First-principles data

DFT (r2SCAN) predicts that the (100) surface of Ca5Ni3 (C2/m) (no spin) has a work function of 2.52 eV.
r²SCAN+rVV10 predicts that Cs2SiI6 (Fm-3m) has a calculated band gap of 0.29 eV.